Simulation summary

O-vacancy–H complex near the interface of SiO2 on Si0.25Ge0.75(001) at its own relaxed lattice constant, 0.0 angstroms inside the SiO2 (amorphous) from interface 1 | HSE06 (remark: one site in one model; a metastable level; this method missed its lab check) | transition level above valence band of Si0.25Ge0.75 (+1/0) 0.53 eV | transition level above valence band of Si0.25Ge0.75 (0/-1) 0.10 eV